Calculated properties

When Pb2CaSrO6 in Pmc2_1, No. 26 is calculated with r2SCAN meta-GGA, the length of lattice vector a is 8.271 Å, the lattice constant b is 5.763 Å, the lattice constant c is 5.969 Å, the density is 7.448 g cm⁻³ and the mean NN distance is 2.221 Å. When V2ZrS4Se2 in P-3m1, No. 164 (-2.25% biaxial strain in the (0001) plane) is calculated with rVV10, the length of lattice vector a is 3.428 Å, the lattice constant c is 17.83 Å, the density is 4.385 g cm⁻³, the mean NN distance is 2.471 Å, the shortest bond length from V to its first coordination sphere is 2.379 Å and the largest V–ligand distance in the first coordination shell is 2.557 Å. When Ti3Ru in Immm (+2% biaxial strain in the (001) plane) is calculated with r2SCAN meta-GGA, the length of lattice vector a is 3.161 Å, the lattice constant b is 4.574 Å, the lattice constant c is 8.886 Å, the density is 6.325 g cm⁻³, the mean NN distance is 2.617 Å and the shortest bond length from Ti to its first coordination sphere is 2.563 Å. We ran DFT (PBEsol) on AgPtTi in I4mm, No. 107 and found that its length of lattice vector a is 3.321 Å, its lattice constant c is 8.593 Å, its density is 12.30 g cm⁻³ and its mean NN distance is 2.677 Å. We ran r2SCAN meta-GGA on LaNi in C2/m and found that its length of lattice vector a is 7.039 Å, its lattice constant b is 4.091 Å, its lattice constant c is 7.664 Å, its density is 6.247 g cm⁻³, its mean NN distance is 2.660 Å and its average bond length from Ni to its 3 closest atoms is 2.354 Å. When Al6PAs2Sb3 in P3m1 (-1.5% biaxial strain in the (0001) plane) is calculated with r2SCAN meta-GGA, the length of lattice vector a is 4.093 Å, the lattice constant c is 20.73 Å, the density is 3.909 g cm⁻³, the mean NN distance is 2.494 Å, the shortest bond length from As to its first coordination sphere is 2.464 Å and the largest As–ligand distance in the first coordination shell is 2.494 Å. We ran r2SCAN+D3(BJ) on MoTiV2S8 in Pmm2, No. 25 and found that its length of lattice vector a is 3.202 Å, its lattice constant b is 11.96 Å, its lattice constant c is 5.580 Å, its density is 3.902 g cm⁻³ and its mean NN distance is 2.366 Å. When In2MgSeSTe2 in P1, No. 1 is calculated with r2SCAN meta-GGA, the length of lattice vector a is 6.059 Å, the lattice constant b is 6.209 Å, the lattice constant c is 7.283 Å, the density is 4.630 g cm⁻³ and the mean NN distance is 2.590 Å. We ran r2SCAN meta-GGA on AuCuZn in P3m1 and found that its length of lattice vector a is 4.226 Å, its lattice constant c is 2.764 Å, its density is 12.66 g cm⁻³ and its mean NN distance is 2.547 Å. We ran r2SCAN meta-GGA on Hf3TiP4 in P3m1 and found that its length of lattice vector a is 3.629 Å, its lattice constant c is 12.18 Å, its density is 8.454 g cm⁻³, its mean NN distance is 2.550 Å, its shortest bond length from Ti to its first coordination sphere is 2.454 Å and its largest Ti–ligand distance in the first coordination shell is 2.605 Å. We ran r2SCAN meta-GGA on Rb5TlC2O6F2 in Pm and found that its length of lattice vector a is 7.520 Å, its lattice constant b is 5.970 Å, its lattice constant c is 7.550 Å, its density is 4.410 g cm⁻³, its mean NN distance is 1.981 Å and its angle between the a and c axes of the conventional cell is 118.7 degrees. We ran r2SCAN meta-GGA on α-Sr2VO4 in I4/mmm (+1% biaxial strain in the (001) plane) and found that its length of lattice vector a is 3.831 Å, its lattice constant c is 12.61 Å, its density is 5.206 g cm⁻³, its mean NN distance is 2.097 Å, its shortest bond length from Sr to its first coordination sphere is 2.481 Å and its largest Sr–ligand distance in the first coordination shell is 2.713 Å. When unstrained Sr2VO4 (K2NiF4 type, I4/mmm) is measured, a = 3.834, c = 12.587 Å (200 K, neutron powder diffraction).